YAl3O6 (C2/c) by r²SCAN → theoretical density 4.14 g/cc, decomposition energy ΔEd (compound minus competing phases) 42 meV per atom, energy of cohesion 6.64 eV atom⁻¹
YAlC (Cmcm, no. 63) by r2SCAN+D4 → theoretical density 4.36 g/cc, decomposition energy ΔEd (compound minus competing phases) 6 meV per atom, Fermi-level density of states 0.12 per eV per atom
PaTc2Sn (Fm-3m) by r²SCAN → theoretical density 12.20 g/cc, decomposition energy ΔEd (compound minus competing phases) 84 meV per atom, energy of cohesion 5.78 eV atom⁻¹, Fermi-level density of states 0.71 per eV per atom
CaLaCo₄Ge₄ (P4/mmm, no. 123) by r²SCAN → theoretical density 6.96 g/cc, decomposition energy ΔEd (compound minus competing phases) 8 meV per atom, energy of cohesion 4.50 eV atom⁻¹, Fermi-level density of states 0.51 per eV per atom
BaScO₃ (Pm-3m, no. 221) by GGA-PBEsol → theoretical density 5.37 g/cc, decomposition energy ΔEd (compound minus competing phases) 99 meV per atom, Fermi-level density of states 0.73 per eV per atom
Ba₂Zn₃F₁₀ (C2/m, no. 12) by r²SCAN → theoretical density 5.37 g/cc, decomposition energy ΔEd (compound minus competing phases) -1 meV per atom, energy of cohesion 4.41 eV atom⁻¹
Ca₅Al₅Sn (P-6m2, no. 187) by r²SCAN → theoretical density 2.71 g/cc, decomposition energy ΔEd (compound minus competing phases) 26 meV per atom, energy of cohesion 3.31 eV atom⁻¹, Fermi-level density of states 0.37 per eV per atom
Ag₃BiCl₆ (R-3, no. 148) by optB86b-vdW → theoretical density 4.82 g/cc, decomposition energy ΔEd (compound minus competing phases) 19 meV per atom
Sr₇Au₃ (P6₃mc, no. 186) by r²SCAN → theoretical density 5.19 g/cc, decomposition energy ΔEd (compound minus competing phases) -1 meV per atom, energy of cohesion 2.82 eV atom⁻¹, Fermi-level density of states 0.70 per eV per atom
kesterite Cu₂CdSnS₄ by r²SCAN → theoretical density 4.77 g/cc, decomposition energy ΔEd (compound minus competing phases) 10 meV per atom, energy of cohesion 3.50 eV atom⁻¹ [measured: Cu2CdSnS4 (tetragonal, I-42m): density = 4.75 g/cm³ (experimental)]
HgAu₂Se₂ (C2/m, no. 12) by optB86b-vdW → theoretical density 9.53 g/cc, decomposition energy ΔEd (compound minus competing phases) 37 meV per atom
K2TeI2Cl4 (I4/m) by r2SCAN+rVV10 → theoretical density 3.37 g/cc, decomposition energy ΔEd (compound minus competing phases) 20 meV per atom, energy of cohesion 2.67 eV atom⁻¹
YZr₁₅Si₁₆ (Cm, no. 8) by r²SCAN → theoretical density 5.53 g/cc, decomposition energy ΔEd (compound minus competing phases) 13 meV per atom, energy of cohesion 6.09 eV atom⁻¹, Fermi-level density of states 0.26 per eV per atom
D022 TaPd3 (I4/mmm) by LDA → theoretical density 14.24 g/cc, decomposition energy ΔEd (compound minus competing phases) -67 meV per atom, Fermi-level density of states 0.34 per eV per atom
Gd₃Co₄Ge₄ (I-43m, no. 217) by r²SCAN → theoretical density 8.67 g/cc, decomposition energy ΔEd (compound minus competing phases) 41 meV per atom, energy of cohesion 4.76 eV atom⁻¹, Fermi-level density of states 0.43 per eV per atom
CrAlSi (I4mm, no. 107) by r²SCAN → theoretical density 4.66 g/cc, decomposition energy ΔEd (compound minus competing phases) 90 meV per atom, energy of cohesion 4.06 eV atom⁻¹, Fermi-level density of states 0.33 per eV per atom
Rh₃Te₈ (R-3, no. 148) by r2SCAN+rVV10 → theoretical density 8.19 g/cc, decomposition energy ΔEd (compound minus competing phases) -19 meV per atom, energy of cohesion 3.82 eV atom⁻¹, Fermi-level density of states 0.30 per eV per atom
Lu₂₄Cu₇FeO₄₈ (P-1, no. 2) by r²SCAN → theoretical density 9.30 g/cc, decomposition energy ΔEd (compound minus competing phases) 32 meV per atom, energy of cohesion 6.48 eV atom⁻¹
BeB₂C₂ (Pmmn, no. 59) by r²SCAN → theoretical density 2.33 g/cc, decomposition energy ΔEd (compound minus competing phases) 12 meV per atom, energy of cohesion 6.43 eV atom⁻¹
D03 TaW₃ by r²SCAN → theoretical density 18.59 g/cc, decomposition energy ΔEd (compound minus competing phases) 6 meV per atom, Fermi-level density of states 0.40 per eV per atom
SrPd₃O₆ (Cmmm, no. 65) by r²SCAN → theoretical density 6.89 g/cc, decomposition energy ΔEd (compound minus competing phases) -2 meV per atom, energy of cohesion 4.21 eV atom⁻¹, Fermi-level density of states 0.07 per eV per atom
Zr₃Ru₃SiP₂ (P-62m, no. 189) by r²SCAN → theoretical density 7.99 g/cc, decomposition energy ΔEd (compound minus competing phases) -41 meV per atom, energy of cohesion 6.45 eV atom⁻¹, Fermi-level density of states 0.47 per eV per atom
MgZnGe (P4/nmm) by r2SCAN+rVV10 → theoretical density 5.06 g/cc, decomposition energy ΔEd (compound minus competing phases) 55 meV per atom, energy of cohesion 2.64 eV atom⁻¹, Fermi-level density of states 0.22 per eV per atom
CuZn₂GaTe₄ (I-42m, no. 121) by r2SCAN+rVV10 → theoretical density 5.85 g/cc, decomposition energy ΔEd (compound minus competing phases) 5 meV per atom, energy of cohesion 2.99 eV atom⁻¹
ZnIn₂GeN₄ (I-42m, no. 121) by r2SCAN+rVV10 → theoretical density 6.61 g/cc, decomposition energy ΔEd (compound minus competing phases) 45 meV per atom, energy of cohesion 3.99 eV atom⁻¹
CeIrIn₂ (Cmcm, no. 63) by r²SCAN → theoretical density 10.23 g/cc, decomposition energy ΔEd (compound minus competing phases) -2 meV per atom, energy of cohesion 4.64 eV atom⁻¹, Fermi-level density of states 0.66 per eV per atom
Ba₂Nb₅O₉ (P4/mmm, no. 123) by r²SCAN → theoretical density 6.86 g/cc, decomposition energy ΔEd (compound minus competing phases) -11 meV per atom, energy of cohesion 6.68 eV atom⁻¹, Fermi-level density of states 0.14 per eV per atom
CeIr₂B (P6₂22, no. 180) by r²SCAN → theoretical density 13.74 g/cc, decomposition energy ΔEd (compound minus competing phases) 102 meV per atom, energy of cohesion 6.83 eV atom⁻¹, Fermi-level density of states 0.90 per eV per atom
Bi₂MgO₄ (C2/m, no. 12) by r²SCAN → theoretical density 7.99 g/cc, decomposition energy ΔEd (compound minus competing phases) 49 meV per atom, energy of cohesion 4.24 eV atom⁻¹
cubic BaZrO3 (Pm-3m) by r2SCAN+rVV10 → theoretical density 6.23 g/cc, decomposition energy ΔEd (compound minus competing phases) -54 meV per atom, energy of cohesion 7.02 eV atom⁻¹ [measured: density = 6.24 g/cm³ (cubic perovskite)]
Bi₃SeBr₇ (P3m1, no. 156) by r2SCAN+rVV10 → theoretical density 5.64 g/cc, decomposition energy ΔEd (compound minus competing phases) 6 meV per atom, energy of cohesion 2.64 eV atom⁻¹
Sc11Pt4Al9 (Cmmm) by r²SCAN → theoretical density 5.53 g/cc, decomposition energy ΔEd (compound minus competing phases) 5 meV per atom, energy of cohesion 4.97 eV atom⁻¹, Fermi-level density of states 0.43 per eV per atom